First-principles data

Crystal & Symmetry & Case & Theory & Remark & ΔV/V [%] \\
\hline
Cr₃S₄ & No. 148 & under 8 GPa & DFT-r2SCAN & - & -7.888 \\
C₃GeSi₆ & No. 160 & under 3 GPa & r2SCAN+rVV10 & doubtful: the cell's symmetry or starting geometry may have kept it from a lower structure & -4.574 \\
beta-InSe & - & under 0.5 GPa & HSE06+D3 & - & -2.436 \\
Fe₃Si₂W & No. 123 & under 6 GPa & DFT-r2SCAN & - & -1.941 \\
MoS₂Se₄Sn₂ & No. 156 & under 6 GPa & r2SCAN+rVV10 & - & -10.97 \\
AgAlBaF₆ & No. 149 & under 1.5 GPa & DFT-r2SCAN & - & -2.635 \\
Al₂Co₃Cu & No. 156 & under 6 GPa & DFT-PBEsol & - & -3.452 \\
Ga₄N₃P & No. 160 & under 4 GPa & DFT-r2SCAN & - & -2.521 \\
ordered In₀.₇₅Ga₀.₂₅N & No. 166 & under 2.5 GPa & DFT-HSE06 & - & -1.134 \\
CoNi₃Pt₄ & No. 139 & under 3 GPa & DFT-PBEsol & - & -1.149 \\
Co₄Ir₃Rh & No. 99 & under 4.5 GPa & DFT-r2SCAN & - & -1.617 \\
ordered InSb₀.₅As₀.₅ & No. 187 & under 1 GPa & DFT-r2SCAN & - & -1.619 \\